Simulation summary

## wurtzite GaN (P6_3mc, hexagonal), As-Li pair (AsN–LiGa), charge +1, spin 1/2, about C1 symmetry, nucleus: Ga with 4 N at 1.90 to 1.97 Å, 3.22 Å from the atom with the most spin
DD-PBE0 on HSE06 geometries results
remark: a lower, rearranged state exists; the isotropic part lacks core polarization
isotropic hf interaction constant a of ⁶⁹Ga: -22.2 MHz
⁶⁹Ga anisotropic hyperfine parameter b (A∥ = a + 2b): -0.54 MHz

## zincblende AsGa (F-43m, cubic), O-S pair (OAs–SAs), charge +1, spin 1/2, about Cs symmetry, nucleus: Ga with 4 As at 2.45 Å, 4.08 Å from the atom with the most spin, mean of 2 alike
HSE06 hybrid DFT results
remark: this charge is never the stable one; the isotropic part lacks core polarization
isotropic hf interaction constant a of ⁶⁹Ga: 80.1 MHz
⁶⁹Ga anisotropic hyperfine parameter b (A∥ = a + 2b): 6.26 MHz